Formula, Case, Functional, Nearest nonbonded approach of adsorbate Mg to surface O [Å], Largest Mg-C bond length change upon adsorption [Å]
MgCp2 adsorbed on α-quartz SiO2(0001) with 9.7 geminal silanols per nm², "intact molecule, surface coverage 0.70 nm^-2", r2SCAN+rVV10, 3.26, 0.028